Calculated properties

1. lone iridium atom on a free-standing one-layer 1T-SnS2 membrane with two S vacancies, one in each face and as near each other as possible: RPBE on r2SCAN+rVV10 geometries (remark: the same calculation in r2SCAN+rVV10 missed its lab check) adsorption energy at the most stable site, relative to the isolated atom (positive = bound) 6.01 eV, ETS − E_free atom for penetration through the sheet -3.81 eV, energy of the most strongly bound site measured from the adatom state on the pristine sheet -1.02 eV, ETS for penetration vs. adatom on the pristine sheet 1.18 eV
2. Br-covered Si(100) at 13.5 Br atoms/nm², starting from the clean p(2×2) buckled-dimer surface, 1.18 nm² cell: r2SCAN+rVV10 (remark: a rebuilt layer, which a real surface needn't reach; this method missed its lab check on level shifts) change in vacuum level on surface modification, aligned to the potential in the slab interior 0.55 eV
3. C49 TiSi2 (Cmcm): PBEsol + Boltzmann transport (remark: the same calculation in r2SCAN missed its lab check) electron-phonon resistivity at 295 K along [100] 12.4 uOhm cm, ρph along the b axis at 295 K 33.3 uOhm cm, ρph along the c axis at 295 K 12.0 uOhm cm, direction-averaged phonon-limited resistivity at 295 K 15.5 uOhm cm
4. bare MgO(100), N atom (bonded to 2 C and Si, and to Mg of the surface) of intact adsorbed SiMe3(NMe2), coverage 0.71 per nm²: r2SCAN ΔSCF on r2SCAN+rVV10 geometries (remark: not checked against measurements) ΔEB(N 1s) relative to N bound to one Si and 2 C in gaseous (CH3)3SiN(CH3)2 0.01 eV, N 1s core-level shift in the initial-state approximation, referenced to N bonded to 2 C and Si in gaseous Me3SiNMe2 1.02 eV, final-state (relaxation) part of the N 1s binding-energy shift vs N bound to 2 C and one Si in gaseous (dimethylamino)trimethylsilane -1.01 eV
5. pair of neutral Mg and Mn atoms in vacuum, lowest electronic state found, head-on collision, by centre-of-mass energy: scalar-relativistic Hartree-Fock (remark: not checked against measurements) distance of closest approach at 1 eV 2.543 Å, distance of closest approach at 3 eV 2.077 Å, distance of closest approach at 10 eV 1.579 Å, distance of closest approach at 30 eV 1.205 Å, distance of closest approach at 100 eV 0.904 Å, distance of closest approach at 300 eV 0.642 Å
6. F⁻-assisted reaction Si(OSiH3)(OH)2-OSiH3 + H2O (aq, Si-O cleavage, SiO2 cluster model), 3 further explicit waters, etchant at 1 mol/L, associative path: PBE0-D3(BJ)/SMD//B3LYP-D4 (remark: this method missed its lab check; the change with temperature is unreliable) log10 of the reaction rate per bond in 1/s from the Eyring equation at 80 °C with 1 M etchant 0.0
7. the gas-phase ion-pair formation e⁻ + SnMe(NMe2) → SnMe⁺ + NMe2⁻ + e⁻: ωB97M-V//ωB97X-D3(BJ) (remark: not checked against measurements) thermochemical threshold at 0 K 8.93 eV
8. amorphous oxide with a metal composition of In:Ga:Zn = 1:3:2, Ga atom (bonded to 4 O at 1.79 to 1.90 Å), defect-free, quenched sample 5: HSE06 on r2SCAN geometries (remark: such values missed their lab check; a learned potential made the glass) quadrupole interaction constant C_Q of the ⁷¹Ga nucleus -23.5 MHz
9. polar orthorhombic Hf0.5Zr0.5O2 (space group 29) with cation-site Al at 6.25% and compensating O vacancies on 1.56% of the O sublattice, (001) film at -1% biaxial strain, one quasi-random Hf15Zr15Al2O63 cell, uniform polarization reversal with oxygen crossing the cation planes, through Pbcm: LDA (remark: not checked against measurements) polarisation switching barrier 132.6 meV per formula unit, E_reversed − E_initial (dopants fixed in place) 12.8 meV per formula unit, Psp (half the switching charge along c) 71.1 μC/cm2
10. clean (10-10) surface of GaN, reaction GaCl(g) → GaCl* (adsorption of a growth species), 1.32 nm² cell: RPBE//r2SCAN+rVV10 (remark: not checked against measurements) energy of adsorption (negative when energetically favourable) -1.15 eV
11. hydrogen ad-atom on a single freestanding sheet of 2H-phase MoSe2: r2SCAN+rVV10 (remark: the same atoms are lower as another defect; not checked against measurements) E_f(q = 0), H2 gas reference 1.73 eV
12. amorphous oxide with a metal composition of In:Ga:Zn = 10:1:1, O atom (of a hydroxyl; neighbours Ga at 2.00 Å (which has 6 O), In at 2.17 Å (4 O); H at 0.970 Å; 0.97 Å from the defect) at interstitial H (charge -1; as a hydroxyl; nearest metals In at 2.6 Å, Ga at 2.6 Å, Ga at 2.8 Å, In at 2.8 Å and In at 3.1 Å): r2SCAN ΔSCF (remark: a learned potential made the glass; it may ionize in a larger cell; metals trap two of the electrons, and in HSE06 such forms are almost never as stable as charge +1; includes a lasting rearrangement of the glass; without the cell's charged background, about 0.2 eV higher per unit of positive charge) core-electron binding energy shift ΔCEBE of O 1s from the O mean in the defect-free film 1.78 eV
13. low-density non-crystalline InGaZnO4 (mass density 4.75 g/cm³), In atom (bonded to 6 O at 2.09 to 2.41 Å), defect-free, quenched sample 6: LAK on r2SCAN geometries (remark: such values missed their lab check, which had only other elements; a learned potential made the glass) C_Q(¹¹⁵In) 239 MHz
14. gaseous ScCp3, 10 Pa in 100 Pa of N2: unimolecular rate theory on CCSD(T)//PBE0-D3(BJ) (remark: the same calculation in ωB97M-V missed its lab check on main-group rates) upper-limit log10 k_tot (k_tot in s⁻¹), single-step unimolecular dissociation, all channels, 100 °C -22.1, upper-limit log10 k_tot (k_tot in s⁻¹), single-step unimolecular dissociation, all channels, 200 °C -12.9, upper-limit log10 k_tot (k_tot in s⁻¹), single-step unimolecular dissociation, all channels, 300 °C -6.9, upper-limit log10 k_tot (k_tot in s⁻¹), single-step unimolecular dissociation, all channels, 400 °C -2.7, conservative (lower-bound) decomposition temperature, total one-step unimolecular rate of 0.01 s⁻¹ 420 °C
15. Mg segregated to the Σ3 (111)[1-10] symmetric tilt GB in body-centred cubic Mo, substituting for Mo, 2.91 solute atoms per nm²: LAK + Landauer transport (remark: the same calculation in r2SCAN missed its lab check on pure metals' clean boundaries; the functionals differ widely on the added resistance; may not be converged) ΔγGB (specific resistance change from the clean GB) 0.204 fΩ m², RA product 1.01 fΩ m², mean probability of electron backscattering at the interface 54.0 %, Landauer conductance divided by cross-sectional area 0.5344 ×10¹⁵ S/m²
16. gaseous VCl3I, name: trichloroiodovanadium: r2SCAN-D4//ωB97X-D3(BJ) (remark: not checked against measurements; the double hybrid and the other functionals disagree) IP_vert 8.50 eV
17. reaction RuCl2(CO)3(g) + CH3OH(g) → Ru(s) + HCHO(g) + 3 CO(g) + 2 HCl(g): ωB97M-V with measured sublimation enthalpies (remark: this method missed its lab check) ΔrH(298 K) 1.59 eV
18. reaction of RhCl(PF3)2(g) with 2 Al(CH3)3(g) to give RhAl(s), Al(CH3)2Cl(g), 2 PF3(g) and 4 CH3(g): r2SCAN+rVV10//rev-vdW-DF2 (remark: this method missed its lab check, putting depositions too far uphill) reaction energy without zero-point or thermal corrections 3.29 eV, Gibbs free energy of reaction at 200 °C and 1 bar partial pressure of each gas 0.27 eV, Gibbs free energy of reaction at 300 °C and 1 bar partial pressure of each gas -0.26 eV, Gibbs free energy of reaction at 400 °C and 1 bar partial pressure of each gas -0.79 eV
19. monoclinic Hf0.5Zr0.5O2, space group P21/c, with Ge on 6.25% and Ti on 6.25% of cation sites, stress-free, one quasi-random Hf14Zr14Ge2Ti2O64 cell: r2SCAN+rVV10 Q_Bader(Ge), mean 2.51 e, Q_Bader(Hf), mean 2.72 e, Q_Bader(Zr), mean 2.68 e, Q_Bader(Ti), mean 2.36 e, Q_Bader(O), mean -1.33 e
20. the aqueous equilibrium [Hf(OH)4(H2O)2] + NH2OH ⇌ [Hf(NH2O)(OH)3(H2O)2] + H2O, ligand, in any protonation state: hydroxylamine: LC-ωPBE-D3(BJ)/SMD//B3LYP-D4 with no outer waters (remark: not checked against measurements, and ωB97M-V/SMD's mean absolute error on binding constants is 8.1 log units) base-10 logarithm of the equilibrium constant at 25 °C 2.6
21. gas-phase dissociation Ru(acac)2⁻ → Ru(acac) + acac⁻, acac: acetylacetonato: ωB97M-V//ωB97X-D3(BJ) (remark: not checked against measurements; a ground state's spin is unsure) ΔE_diss(0 K) 2.68 eV
22. (001)-oriented polar orthorhombic ZrO2 (space group Pca2_1) between short-circuited nitrogen-terminated VN(111) electrodes, 8 cation planes thick, rock-salt VN strained to fit the film, abrupt single-domain model, polarization counted from cubic fluorite, at the interface that the polarization points toward: r2SCAN+rVV10 (remark: not checked against measurements; the electrode is strained by up to 5.0%; an electrode reconstructed; the film reconstructed here) number of contacts from film O to electrode V, normalized by interface area 6.3 per nm², minimum d(O–V) across the interface (film O, electrode V) 1.92 Å, ⟨d⟩ of O(film)–V(electrode) contacts 1.96 Å, number of contacts from film Zr to electrode N, normalized by interface area 16.3 per nm², minimum d(Zr–N) across the interface (film Zr, electrode N) 2.16 Å, ⟨d⟩ of Zr(film)–N(electrode) contacts 2.42 Å
23. gas-phase dissociation InBr3(SMe2)⁻ → InBr2(SMe2) + Br⁻: ωB97M-V//ωB97X-D3(BJ) (remark: not checked against measurements) ΔE_diss(0 K) 1.78 eV
24. W(110) (clean) vs. a-SiO2 (4.1 OH nm⁻²), initial uptake of HfI4 after the inhibitor trimethoxy(propyl)silane (100 Pa; a full layer wherever it stays), precursor at 10 Pa: transition-state theory on rev-vdW-DF2//r2SCAN+rVV10 (no better than guessing on published processes) (remark: this method missed its lab check on sticking probabilities; first steps on ideal surfaces, not a film's selectivity; one patch of a glass that a learned potential made; the limits are for a further step that takes 1 s or no time; the reference surface relaxed to a lower form; the slab has a lower form; this approach missed its lab check on selectivity) lower limit of the common logarithm of the W(110)-to-SiO2 uptake-rate ratio at 150 °C -7.7, upper bound on log10 of the uptake-rate ratio, W(110) to SiO2, at 150 °C -3.7
25. pair of neutral Ca and Rb atoms in vacuum, lowest electronic state found, head-on collision, by centre-of-mass energy: scalar-relativistic Hartree-Fock (remark: not checked against measurements) distance of closest approach at 1 eV 3.183 Å, distance of closest approach at 3 eV 2.477 Å, distance of closest approach at 10 eV 1.900 Å, distance of closest approach at 30 eV 1.498 Å, distance of closest approach at 100 eV 1.112 Å, distance of closest approach at 300 eV 0.822 Å
26. SiHI* on Co/Si-terminated CoSi2(110): rev-vdW-DF2 net atoms-in-molecules (AIM) charge of the adsorbate -0.02 e, ΔWF on adsorption, 1.21 nm² per adsorbate -0.21 eV, upper end of the adsorbate's harmonic vibrational spectrum 2100 cm^-1
27. cubic Y2O3, zirconium at the yttrium position, in its lowest form at each charge: HSE06 (remark: not checked against measurements) algebraically smallest eigenvalue of Pij, the elastic dipole tensor, in the -1 charge state with EF at the valence-band edge (positive if the crystal expands) -3.5 eV, median eigenvalue of Pij for q = -1 and EF = Ev (positive = lattice expansion) 0.9 eV, P_max(q = -1, EF = E_VBM), largest eigenvalue of the elastic dipole tensor (positive = expansion) 3.1 eV
28. attack of the F⁻ ion on Si(SiH3)3–Cl (a cluster mimicking halogen-etched silicon) with Si–Cl bond cleavage under aqueous conditions, 2 further explicit waters, etchant at 1 mol/L, associative path: LC-ωPBE-D3(BJ)/SMD//B3LYP-D4 (remark: this method missed its lab check; rough, as its top isn't a saddle) effective activation Gibbs energy at 25 °C (maximum rise above the lowest preceding minimum, reactants included) 42.3 kJ mol⁻¹, log10 of the reaction rate per bond in 1/s from the Eyring equation at 25 °C with 1 M etchant 5.4
29. Si dangling-bond defect of the N_2O≡Si type near the interface of Si4O5N2 on Si(001), 1.9 Å into the amorphous Si4O5N2 from interface 1, total charge 0, reaction: Si• + HCl → Si-Cl + H: HISS + transition-state theory with a kT/h prefactor (remark: one path at one site in one model; an end point may not be fully relaxed; not checked against measurements) log10 of the forward rate constant (s⁻¹) from the ZPE-corrected barrier at 125 °C 2.6, log10 of the forward rate constant (s⁻¹) from the ZPE-corrected barrier at 400 °C 7.0, log10 of the ZPE-corrected reverse rate constant in s⁻¹ at 125 °C 3.6, log10 of the ZPE-corrected reverse rate constant in s⁻¹ at 400 °C 7.7
30. unsupported 8-cation-layer (101) slab cleaved from ferroelectric o-Hf0.5Zr0.5O2 (Pca21), polar axis c, Hf and Zr in alternate planes, with 4 H2O taken up on each face per 37 Å² cell: LDA on r2SCAN+rVV10 geometries (remark: the same calculation in r2SCAN+rVV10 missed its lab check; includes the effect of the field from its faces' net charge; it may have no barrier to the lower form; only metastable) mean H2O uptake energy per molecule, relative to the adsorbate-free film (negative if downhill) -1.658 eV
31. isolated Ga atom dissolved in a-SiOC (9% C, no H), charge +2, Fermi level at mid-gap, mean over cells' lowest sites: HSE06 on r2SCAN geometries (remark: not checked against measurements; the glass is a bond-switching model; charge or spin leaves the guest in some cells) solution energy with a gas-phase Ga atom as reference 0.36 eV
32. the hcp Ru(0001) / 3 atomic planes of Ta-terminated rock-salt TaN(111) / fcc Rh(111) junction, listed from the bottom up, matched at 4:3:4 surface cells, strained by up to 0.3%, each crystal's close-packed rows turned from the last one's by 30° then 30°: LAK + Landauer transport (remark: the same calculation in r2SCAN missed its lab check on sharp joins of pure metals; an idealized interface) RA product 1.02 fΩ m², mean electron reflectance for upward incidence from the lower Ru 61.4 %, electron reflection coefficient R (mean), top Rh side incidence 70.7 %, Landauer conductance divided by cross-sectional area 0.6458 ×10¹⁵ S/m²